First-principles data

With r2SCAN, we obtain for As2 Rb1 Re3 (#12) (remark: with spin-orbit coupling) an energy above competing phases of 47 meV/atom.

Calculations on Nb at infinite dilution in B3 Co10 Ga1 (#225) with r2SCAN yield a heat of solution of Nb of -1.31 eV, a heat of solution of Nb at saturation of 0.03 eV and a change of volume by one atom of Nb of 2.6 Å³.

Calculations on a (10-12)-oriented surface of Ba1 Li1 P1 (#194) with r2SCAN (remark: on (10−12), C next to Ba and Li, H to P) yield an energy of CH4's fragments side by side in r2SCAN of -0.22 eV.

Calculations on Mo1 Ni16 O48 Sr15 (#1) with r²SCAN+U yield a shear modulus of 49 GPa and a Young's modulus of 124 GPa.

Calculations on Al2 Tc1 (#63) with r2SCAN yield a largest atomic moment of 0.42 μB, a magnetisation of 0.00 T, a size of the spin polarisation at Fermi level of 0.00 % and a lead of parallel spins over the best other order of -15.8 meV per magnetic atom.

Calculations on Au2 Ge1 Ni1 O4 (#10) with r²SCAN+U yield a net magnetic moment of 0.00 μB per atom.

Calculations on interstitial C in Hf5Al3N (P63/mcm) with r2SCAN yield a binding energy of one added C atom of 0.11 eV, a volume that one added C atom takes up of 2.3 Å³ and a change of the cell's net moment with one C atom added of 0.00 μB.

With r²SCAN+rVV10, we obtain for B2S2O9 (C2) a bulk modulus of 42 GPa.

With G₀W₀@r²SCAN (with r²SCAN's spin-orbit coupling added), we obtain for petedunnite (CaZnSi2O6) a theoretical least direct gap by G0W0 with spin-orbit coupling of 7.57 eV and a theoretical excess of the least direct gap over the band gap by G0W0 with spin-orbit coupling of 0.22 eV.

Calculations on BiTiO3Br (Pnma) with HSE06 yield a volume of 18.5 Å³ per atom.

With r²SCAN+U, we obtain for Mn7 Na32 O32 Sn1 (#1) (remark: the magnetic order is undecided) a largest atomic moment of 2.39 μB, a magnetisation of 0.25 T and a lead of parallel spins over the best other order of 0.0 meV per magnetic atom.

Calculations on N4 Si1 Sn1 Zn2 (#31) with DD-r²SCANH with spin-orbit coupling yield an excess of the least direct gap over the band gap by DD-r2SCANH of 0.00 eV.